{"formula": "MgZnO2", "sg": "P4/mmm", "case": "+3% uniaxial strain along [110]", "xc": "optB88-vdW", "V/N [Å³ per atom]": 9.9}
{"formula": "BaInCu2", "sg": "R3m", "xc": "GGA-PBEsol", "(ρλ)_avg over directions [10⁻¹⁶ Ω m²]": 18.10, "in-plane ρλ product [10⁻¹⁶ Ω m²]": 14.36, "c-axis resistivity–mean free path product [10⁻¹⁶ Ω m²]": 37.69, "ν_VRH": 0.368, "polycrystalline longitudinal sound velocity [km s⁻¹]": 3.191, "transverse elastic wave velocity in the polycrystal [km s⁻¹]": 1.460}
{"formula": "Na2MgC2O6", "sg": "R-3", "xc": "r²SCAN", "ΔHf [eV atom⁻¹]": -2.08}
{"formula": "Ga2NiRhSr", "sg": "I-4m2", "xc": "HSE", "average DOS within approximately ±0.2 eV of the Fermi level [states/eV per atom]": 0.272}
{"formula": "Al2AsSb", "sg": "P3m1", "xc": "GGA-PBEsol", "C33 [GPa]": 126.3, "C44 [GPa]": 25.69, "ν_VRH": 0.276, "Vickers hardness (empirical model) [GPa]": 4.818, "polycrystalline longitudinal sound velocity [km s⁻¹]": 5.082, "transverse elastic wave velocity in the polycrystal [km s⁻¹]": 2.825}
{"formula": "Mo2ReNbSe8", "sg": "Pmm2", "case": "+1.5% (010) biaxial strain", "xc": "rVV10", "remark": "without LO-TO splitting", "highest Γ-point phonon frequency [cm⁻¹]": 300}
{"formula": "SrCa2F6", "sg": "P-31m", "case": "+0.8% biaxial strain in the (0001) plane", "xc": "HSE", "min. optical phonon freq. at Γ (imag. as negative) [cm⁻¹]": 83.13}
{"formula": "TlRb3Cl4", "sg": "I4/mmm", "case": "+3% (100) biaxial strain", "xc": "r²SCAN", "min. optical phonon freq. at Γ (imag. as negative) [cm⁻¹]": -35.47, "mean clamped-ion dielectric constant": 2.568, "static refractive index n(0) averaged over directions": 1.603}